Formula, Space group, Case, Theory, Remark, Result
Cr₂HfVN₄ (11-20), R3m, thickness t = 6.0 Å, DFT-r2SCAN, doubtful, electron affinity (EA) 3.75 eV
InSn (11-20), P-6m2, thickness t = 19.4 Å, DFT-PBEsol, -, average nearest-neighbor distance 3.135 angstrom; geometric slab thickness excluding atomic radii 17.55 angstrom; minimum nearest-neighbour distance 3.062 angstrom
Mg₃CoAu₂, P4/mmm, -, DFT-PBEsol, "doubtful: the average over energy may be far from the value at the Fermi level itself, and can even change the other way", "near-Fermi-level density of states (DOS, window half-width ≈ 0.4 eV) 0.674 states/eV per atom"
LuNiPb, P-62m, -, DFT-PBEsol, -, formation energy -0.43 eV atom⁻¹
La₂Ir₄InGa₃, P-4m2, "substitutional ruthenium on the iridium site (site 1 of 3), x_Ru = 25%", BLYP, -, "near-Fermi-level density of states (DOS, window half-width ≈ 0.4 eV) 0.548 states/eV per atom"
K₂CdSnS₄, C2, "substitutional iodine on the sulfur site (site 2 of 2), x_I = 4.17%", DFT-HSE06, -, "length of lattice vector a 9.767 angstrom; length of lattice vector b 9.270 angstrom; lattice parameter c 7.149 angstrom; ⟨dNN⟩ (dopant site, 2-fold coordination) 3.060 angstrom; ΔV_atom/V_atom 2.183 %"
Hf₂IrSi₂ (100), Immm, thickness t = 7.5 Å, HSE12+SOC, doubtful: it includes the strain energy of another functional's geometry, surface energy σ 2.78 J/m2
Ir3Zn7, C2/m, -, DFT-PBEsol, -, Debye characteristic temperature from elastic data 324.7 K